First-principles data

dissociation of adsorbed SiCl2CH3 into adsorbed CH3 and SiCl2 on the Si-terminated Mo3Si(110) surface; harmonic transition-state theory on RPBE//rev-vdW-DF2; log10 of the forward rate constant in s⁻¹ (200 °C): 0.8; log10 of the forward rate constant in s⁻¹ (300 °C): 2.8; log10 of the forward rate constant in s⁻¹ (400 °C): 4.3; log10 of the backward rate constant in s⁻¹ (300 °C, per site at unit coverages): 4.0
the reaction Al(CH3)2Cl* → Al(CH3)2* + Cl* on W(110); harmonic transition-state theory on r2SCAN+rVV10//rev-vdW-DF2 (remark: the same calculation in rev-vdW-DF2 missed its lab check on barriers; it probably has a faster way to split); log10 of the forward rate constant in s⁻¹ (200 °C): 12.1; log10 of the forward rate constant in s⁻¹ (300 °C): 12.2; log10 of the forward rate constant in s⁻¹ (400 °C): 12.3; log10 of the backward rate constant in s⁻¹ (300 °C, per site at unit coverages): 8.4; log10 of the reaction probability per collision from the gas (300 °C): 0.0
surface reaction MoO(OH)* + H* ⟶ MoO* + H2O* on the Mo(110) slab; harmonic transition-state theory on r2SCAN+rVV10//rev-vdW-DF2 (remark: the same calculation in rev-vdW-DF2 missed its lab check on barriers; the saddle is only one stage's, and another may be higher; DFT didn't follow the whole path); log10 of the forward rate constant in s⁻¹ (200 °C, per site at unit coverages): -8.1; log10 of the forward rate constant in s⁻¹ (300 °C, per site at unit coverages): -4.2; log10 of the forward rate constant in s⁻¹ (400 °C, per site at unit coverages): -1.5; log10 of the backward rate constant in s⁻¹ (300 °C, per site at unit coverages): 10.0
HCHO(ads) → HCO(ads) + H(ads) on Al3Sc(111) with mixed Al/Sc termination; harmonic transition-state theory on r2SCAN+rVV10//rev-vdW-DF2 (remark: the same calculation in rev-vdW-DF2 missed its lab check on barriers); log10 of the forward rate constant in s⁻¹ (200 °C): 3.7; log10 of the forward rate constant in s⁻¹ (300 °C): 5.4; log10 of the forward rate constant in s⁻¹ (400 °C): 6.5; log10 of the backward rate constant in s⁻¹ (300 °C, per site at unit coverages): 8.0; log10 of the reaction probability per collision from the gas (300 °C): 0.0
reaction Ru(Me-amd)* → Ru* + Me-amd* on Al-terminated RuAl(100), Me-amd: N,N'-dimethylacetamidinate; harmonic transition-state theory on rev-vdW-DF2 (remark: this method missed its lab check on barriers); log10 of the forward rate constant in s⁻¹ (200 °C): 7.3; log10 of the forward rate constant in s⁻¹ (300 °C): 8.1; log10 of the forward rate constant in s⁻¹ (400 °C): 8.6; log10 of the backward rate constant in s⁻¹ (300 °C, per site at unit coverages): 1.0
step with initial state cyclo[CCCCHCHCH]* and final state CCHCHCHCC* on Ir (211); harmonic transition-state theory on r2SCAN+rVV10//rev-vdW-DF2 (remark: the same calculation in rev-vdW-DF2 missed its lab check on barriers); log10 of the forward rate constant in s⁻¹ (200 °C): 3.5; log10 of the forward rate constant in s⁻¹ (300 °C): 5.1; log10 of the forward rate constant in s⁻¹ (400 °C): 6.3; log10 of the backward rate constant in s⁻¹ (300 °C): 1.3
the reaction AlHBr2* → AlHBr* + Br* on Al-terminated γ-TiAl(110); harmonic transition-state theory on r2SCAN+rVV10//rev-vdW-DF2 (remark: the same calculation in rev-vdW-DF2 missed its lab check on barriers; the slab's lower magnetic state isn't used); log10 of the forward rate constant in s⁻¹ (200 °C): 8.5; log10 of the forward rate constant in s⁻¹ (300 °C): 9.2; log10 of the forward rate constant in s⁻¹ (400 °C): 9.7; log10 of the backward rate constant in s⁻¹ (300 °C, per site at unit coverages): 11.6; log10 of the reaction probability per collision from the gas (300 °C): 0.0
Pt(CH3)(CO)* → Pt(CH3)* + CO* on Si-terminated PtSi(011) (lattice parameters b < a < c); harmonic transition-state theory on r2SCAN+rVV10//rev-vdW-DF2 (remark: the same calculation in rev-vdW-DF2 missed its lab check on barriers; a pose with a barely broken bond is lower); log10 of the forward rate constant in s⁻¹ (200 °C): 0.7; log10 of the forward rate constant in s⁻¹ (300 °C): 2.8; log10 of the forward rate constant in s⁻¹ (400 °C): 4.2